N(CH$_{3}$)$_{2}$ on η2-CuAl(001), Al/Cu termination, axes chosen so that b < c < a | rev-vdW-DF2 | net atoms-in-molecules (AIM) charge of the adsorbate -0.88 e | change in work function due to adsorption of one adsorbate per 1.23 nm² -0.39 eV | highest harmonic wavenumber of the adsorbate 2965 cm-1
solid Al$_{2}$O$_{3}$ (R-3c), etch reaction 1/2 Al2O3(s) + 3 HCl(g) + N2H4(g) → AlCl3(N2H4)(g) + 1.5 H2O(g) | HSE06-D3(BJ)//r2SCAN+rVV10 (remark: only r2SCAN+rVV10 has a lab check's verdict) | total reaction energy per atom removed -0.19 eV
one Cl atom replacing one O atom in a-InGaZnO$_{4}$ cooled at a rate of 270 K ps⁻¹ | HSE06 (relaxed in HSE06) (remark: a learned potential made the glass; not checked against measurements) | σ(ΔE$_{rxn}$) over sites for filling V_O from ½Cl$_{2}$ (q = 0 → +1, E$_{F}$ = E$_{C}$) 0.59 eV | σ(ΔE$_{rxn}$) over sites for filling V_O from ½Cl$_{2}$ (q = +2 → +1, E$_{F}$ = E$_{C}$) 1.12 eV
sinoite (disilicon dinitride oxide), nearest-neighbor N$_{O}$–O$_{N}$ pair, charge +1, spin 1/2, about C1 symmetry, nucleus: N with 3 Si at 1.71 to 1.73 Å, 2.76 Å from the atom with the most spin | HSE06 | local p-channel spin population (PAW-sphere projection) 0.024 electrons